According to optB88-vdW, ZrHf3Sb2 (C2/m) (remark: doubtful: it includes the strain energy of another functional's geometry) has a ΔE_mix vs. I4/mmm Zr2Sb and I4/mmm Hf2Sb of 13.22 meV/atom.